With GGA-PBEsol, we obtain for MgCl₂ [#122] an εs of 4.
With r²SCAN, we obtain for Rb₂Ca₂SbBi [#99] (constrained to the K₂Ca₂SbBi lattice) an εs of 10.
With r2SCAN+D3(BJ), we obtain for AuGaSe2 [I-42m] an εs of 10.
Calculations on ZnSc₂GeN₄ [#82] with GGA-PBEsol yield an εs of 12.
With GGA-PBEsol, we obtain for Mg₃CdSe₂Te₂ [#160] (remark: doubtful) an εs of 9.
Calculations on Cs₂LiIrBr₆ [#164] with GGA-PBEsol yield an εs of 8.
With GGA-PBEsol, we obtain for TaIrSi [#216] an εs of 25.
Calculations on Ag2SnF6 [P-31m] with SG4 (remark: doubtful) yield an εs of 7.